Simulation summary

Compound, Space group, System, Functional, Remark, Result
TiV2, "I4/mmm, #139", "(110)-oriented surface, 8.6 Å thick layer", r²SCAN+D3(BJ)-ATM, -, density of states within about 0.2 eV of the Fermi energy 1.467 states/eV per atom
Hf3BSe3, P21/m, "(010) surface, 7.1 Å film", PBEsol, -, density of states within about 0.2 eV of the Fermi energy 0.253 states/eV per atom
TaIrCo, "P63/mmc, #194", -, N12, -, density of states within about 0.2 eV of the Fermi energy 0.753 states/eV per atom
Nb2MoSe6, "C2/m, #12", -, r2SCAN, "doubtful: the k-mesh, or the interpolation on it, may be too coarse", density of states within about 0.2 eV of the Fermi energy 0.285 states/eV per atom
Ta3W2Mo, "P4/mmm, #123", "(110)-oriented surface, 9.1 Å thick layer", SCAN+rVV10, -, density of states within about 0.2 eV of the Fermi energy 0.840 states/eV per atom
MgHf2C, R3m, "(11-20) surface, 9.8 Å film", r²SCAN+SOC, -, density of states within about 0.2 eV of the Fermi energy 0.656 states/eV per atom
Sc5AuCu4, "P4/mmm, #123", "(101)-oriented surface, 12.7 Å thick layer", SCAN+rVV10, -, density of states within about 0.2 eV of the Fermi energy 0.679 states/eV per atom
LaRhCuZn, R3m, "(11-20) surface, 8.5 Å film", r2SCAN, -, density of states within about 0.2 eV of the Fermi energy 0.568 states/eV per atom
WFe2Al, P4/mmm, "(110) surface, 8.1 Å film", HSE06, -, density of states within about 0.2 eV of the Fermi energy 0.251 states/eV per atom
PdAu8, -, "(110) slab, ~12 Å slab cut parallel to {100} of the cubic parent structure, with Cu occupying the outermost Au sites", PBEsol, doubtful, density of states within about 0.2 eV of the Fermi energy 0.259 states/eV per atom
Nb2Ru6B, "Fm-3m, #225", -, PBEsol, -, density of states within about 0.2 eV of the Fermi energy 0.696 states/eV per atom; Voigt–Reuss–Hill shear modulus 149.7 GPa; VRH-averaged elastic modulus E 384.6 GPa; elastic stiffness coefficient c11 457.9 GPa; elastic stiffness coefficient c12 217.2 GPa; elastic stiffness coefficient c44 173.3 GPa
WPd5Cu4, "P4/mmm, #123", "(110)-oriented surface, 3.9 Å thick layer", HISS, -, density of states within about 0.2 eV of the Fermi energy 0.384 states/eV per atom
CsF2, "I4/mmm, #139", "(001)-oriented surface, 7.1 Å thick layer", vdW-DF3-opt1, -, density of states within about 0.2 eV of the Fermi energy 1.872 states/eV per atom
HfPd4Zn5, "P4/mmm, #123", "(101)-oriented surface, 6.0 Å thick layer", HSE06, -, density of states within about 0.2 eV of the Fermi energy 0.401 states/eV per atom
BaPtGa3, -, "(100) slab, ca. 11 Å thick, outermost gallium exchanged for indium", HSE12s, -, density of states within about 0.2 eV of the Fermi energy 0.481 states/eV per atom
BaCu2Al, -, "(10-10) film, about 7 Å thick (on the ordered crystal's own axes), with Au for the outermost Cu", PBEsol, doubtful, density of states within about 0.2 eV of the Fermi energy 0.535 states/eV per atom
TiRhCu, "I4mm, #107", -, AM05, -, density of states within about 0.2 eV of the Fermi energy 0.515 states/eV per atom; average Fermi velocity 2.792 10⁵ m/s
Fe3PtPd2, "Pmmm, #47", "(110)-oriented surface, 8.7 Å thick layer", r2SCAN, -, density of states within about 0.2 eV of the Fermi energy 0.691 states/eV per atom; spin polarisation in the vicinity of the Fermi level -58.16 %; highest spin moment of any atom 3.313 μ_B
Nb6MoRu, I4/mmm, "(100) surface, 4.5 Å film", HSE06, -, density of states within about 0.2 eV of the Fermi energy 0.876 states/eV per atom
In3Ga2Te5, I4/mmm, "(110) surface, 12.1 Å film", r2SCAN, "doubtful: the k-mesh, or the interpolation on it, may be too coarse", density of states within about 0.2 eV of the Fermi energy 0.370 states/eV per atom
HfZrAg, I4mm, "(110) surface, 6.8 Å film", r²SCAN+SOC, -, density of states within about 0.2 eV of the Fermi energy 1.419 states/eV per atom
YScPd2, P4/mmm, "(110) surface, 7.1 Å film", MS-PBEl, doubtful, density of states within about 0.2 eV of the Fermi energy 0.570 states/eV per atom
Ca2Cu4SiGe, "P-3m1, #164", "(10-10)-oriented surface, 10.6 Å thick layer", optB88-vdW, doubtful, density of states within about 0.2 eV of the Fermi energy 0.447 states/eV per atom
Ni2SeTe2, "P-1, #2", "(100)-oriented surface, 10.9 Å thick layer", HSE06, -, density of states within about 0.2 eV of the Fermi energy 0.392 states/eV per atom
HfCrSi, "Pnma, #62", "(001)-oriented surface, 11.7 Å thick layer", HISS, -, density of states within about 0.2 eV of the Fermi energy 0.366 states/eV per atom
ScPt2In, -, "(110) slab, thickness t ≈ 7 Å", r2SCAN, -, density of states within about 0.2 eV of the Fermi energy 0.349 states/eV per atom
Te, Pm-3m, "(001) surface, 9.7 Å film", r2SCAN, doubtful, density of states within about 0.2 eV of the Fermi energy 0.663 states/eV per atom
MnNi4Ge, "C2/m, #12", -, r2SCAN, -, density of states within about 0.2 eV of the Fermi energy 0.654 states/eV per atom; spin polarisation in the vicinity of the Fermi level -26.21 %; highest spin moment of any atom 3.548 μ_B
PtNb2S4Se2, C2/m, "sheet, 1 layer", rVV10, -, density of states within about 0.2 eV of the Fermi energy 0.194 states/eV per atom
AgMnSe2, R3m, "(11-20) surface, 7.3 Å film", LDA, not the ground state, density of states within about 0.2 eV of the Fermi energy 0.401 states/eV per atom; spin polarisation in the vicinity of the Fermi level 40.47 %; highest spin moment of any atom 3.631 μ_B
Mg5Zn4Al4, "I4/m, #87", "(101)-oriented surface, 11.3 Å thick layer", SOGGA, -, density of states within about 0.2 eV of the Fermi energy 0.356 states/eV per atom
CaYPt4Sn2, P-6m2, "(11-20) surface, 11.3 Å film", PBEsol, -, density of states within about 0.2 eV of the Fermi energy 0.530 states/eV per atom